DFT results

r²SCAN predicts that the polar o-phase of HfO2 (Pca2₁) ((101) film, equibiaxial strain 0%, single domain, long axis labelled 1, polarization axis labelled 3 with its sense taken from the fluorite parent) (remark: not checked against measurements) has an elastic modulus C11 of 392 GPa, an elastic modulus C22 of 419 GPa, an elastic modulus C33 of 411 GPa, an elastic modulus C23 of 134 GPa, an elastic modulus C13 of 112 GPa and an elastic modulus C12 of 149 GPa. LDA gives Ge-alloyed polar Pca2₁ Hf0.5Zr0.5O2 with Ge on 6.25% of cation sites (film orientation (001), biaxial strain +2%, alloy model: one Hf15Zr15Ge2O64 SQS, domain state: single, tensor axes: 1 = long axis, 3 = P direction from the fluorite reference) (remark: not checked against measurements) an elastic modulus C11 of 256 GPa, an elastic modulus C22 of 363 GPa, an elastic modulus C33 of 353 GPa, an elastic modulus C23 of 127 GPa, an elastic modulus C13 of 87 GPa and an elastic modulus C12 of 85 GPa. HSE06 predicts that (Li, B)-codoped w-ZnO with Li on 8.33% and B on 8.33% of cation sites (fully relaxed, single Zn40Li4B4O48 SQS, single domain) (remark: not checked against measurements) has an elastic modulus C11 of 165 GPa, an elastic modulus C12 of 84 GPa, an elastic modulus C13 of 79 GPa, an elastic modulus C33 of 188 GPa and an elastic modulus C44 of 41 GPa. LDA predicts that wurtzite GaN containing 33.3 at.% lanthanum relative to total cations ((0001) film, -3% biaxial strain, one Ga32La16N48 SQS, single-domain) (remark: not checked against measurements) has an elastic modulus C11 of 209 GPa, an elastic modulus C12 of 123 GPa, an elastic modulus C13 of 105 GPa, an elastic modulus C33 of 237 GPa and an elastic modulus C44 of 33 GPa.